We ran PBEsol on polar o-phase HfO₂ (Pca2_1) doped with Y on 6.25% of cation sites, with 1.56% of the O sites vacant for charge compensation and a further 1.56% vacant uncompensated (0 GPa, Hf₃₀Y₂O₆₂ quasirandom supercell, single configuration, single domain, 1-axis on the long axis, 3-axis on the polarization vector as defined from cubic fluorite) (remark: not checked against measurements) and found that its C11 is 366 GPa, its C22 is 372 GPa, its C33 is 366 GPa, its C23 is 126 GPa, its C13 is 117 GPa and its C12 is 148 GPa.
We ran rev-vdW-DF2 on cyclo[CH(SiCl)CHCHCHCH](ads) on NiSi₂(111), Si-terminated and found that its net atoms-in-molecules (AIM) charge of the adsorbate is -0.97 e, its work function shift on adsorption at 1 adsorbate per 1.15 nm² is -0.22 eV and its largest harmonic frequency of the adsorbed species is 3109 1/cm.
We ran ωB97X-D3(BJ) on gaseous C5Me5 (name: pentamethylcyclopentadienyl radical) and found that its length of the shortest C-H bond is 1.099 Å, its maximum bond length d_max(C–H) is 1.104 Å, its shortest C–C bond length is 1.370 Å and its longest C–C bond is 1.504 Å.
When a single Mo adatom on free-standing pristine monolayer h-BN under 6% biaxial tensile strain is calculated with rev-vdW-DF2 on r2SCAN+rVV10 geometries (remark: the same calculation in r2SCAN+rVV10 missed its lab check), the E_sheet + E_free atom − E_sheet+atom at the most stable site is 0.32 eV and the ΔE_TS for atom permeation, referenced to the gas-phase atom is 2.34 eV.
We ran r2SCAN on Nb (Im-3m) (in shear on (110) along [1-11], other stresses relaxed) and found that its normal strain ε_n across the shear plane at γ = 1.4% is -0.3 %.
We ran RPBE ΔSCF on r2SCAN+rVV10 geometries on a surface Co atom (bonded to 9 Co, and to S of the adsorbate; 0.1 Å above the adsorbate-free surface's top heavy atom; one of 2 alike) beside the adsorbed product of the step EtSH → SEt* + H* (EtSH dissociates at a bond to H) on clean Co(0001) (θ = 1.19 nm⁻²) (remark: its lab check passed, but had no case like this; its calibration, in a metal, may not carry over; the product may have lower forms; about the mean of a spin-split line) and found that its Co 2p3/2 XPS peak position on a Fermi-referenced binding-energy scale calibrated with one measured line is 778.14 eV.
We ran HSE06 ΔSCF on r2SCAN+rVV10 geometries on a surface O atom (bonded to Ga, and to Mo of the adsorbate; 0.3 Å above the adsorbate-free surface's top heavy atom) beside reacted MoO2Cl2 (split into ClMoO2 (on Ga and O) and Cl (on Zn)) on clean surface of InGaZnO₄ in the amorphous phase (θ = 0.86 nm⁻²) (remark: its lab check passed, but had no case like this; one small patch, and a learned potential made the glass; other products may be lower; less sure, as electrons probably drifted into a level that the hole pulls down) and found that its O 1s BE (vs. E_vac of the adsorbate-free surface, one-point calibration to experiment) is 538.10 eV and its ΔBE(O 1s) vs. the substrate peak is 2.06 eV.
When an N atom (bonded to 2 H and C, and to Hf of the surface; donating an H bond to O) of intact adsorbed aniline on hydroxylated monoclinic HfO2(-111), with 2.3 terminal OH and 2.3 bridging OH per nm² (coverage 0.76 per nm²) is calculated with PBEsol ΔSCF on r2SCAN+rVV10 geometries (remark: its lab check passed, but had no case like this), the N 1s BE (vs. E_vac of the adsorbate-free surface, one-point calibration to experiment) is 404.79 eV.